With r2SCAN meta-GGA, we obtain for Ti16Ge4CN7 [Pm, No. 6] (no spin) a heat of formation of -1.35 eV atom⁻¹.
Calculations on BaCo2Nb2O8 [I41/acd] with r2SCAN+U yield a calculated band-gap energy of 3.39 eV.
Calculations on Cu16RuMo7O32 [P1, No. 1] with r2SCAN meta-GGA yield a total magnetic moment per atom of 0.00 μ_B/atom.
Calculations on the (3 0 1) surface plane of Sc8Te [I4/mmm, No. 139] with r2SCAN meta-GGA yield a WF of 3.57 eV.
Calculations on the (2 0 -3) surface plane of La5Te5S2 [C2/m, No. 12] with r2SCAN+rVV10 yield an E_surf of 0.62 J/m².
With r2SCAN meta-GGA, we obtain for Ni2ZrIn [P6_3/mmc, No. 194] a mass density of 8.45 g cm⁻³, a crystal binding energy relative to isolated atoms of 4.77 eV atom⁻¹ and a total density of states (TDOS) at E_F of 0.622 per eV per atom.
With HSE06 hybrid DFT, we obtain for PbTiO4 [P2/c, No. 13] an average volume per atom of 11.7 Å³/atom.
With r2SCAN meta-GGA, we obtain for zirconium diarsenide [Pnma, No. 62] a mass density of 6.95 g cm⁻³, an E_compound − E_competing phases of -71 meV atom⁻¹, a crystal binding energy relative to isolated atoms of 4.77 eV atom⁻¹ and a total density of states (TDOS) at E_F of 0.12 per eV per atom.